Computed values

| Compound | Symmetry | Functional | Average distance from the Ag site to its first coordination shell [Å] |
|---|---|---|---|
| Ag3GaP2O8 | C2/m | DFT (r2SCAN) | 2.552 |
| Ag3Si | C2/m | DFT-PBEsol | 2.815 |
| Ag3Au3H4F2 | Cm | DFT-PBEsol | 2.202 |
| Sr2Ag3Al | Cm | DFT-PBEsol | 3.099 |
| Ag2GeSeTe | P21/m | DFT (r2SCAN) | 2.866 |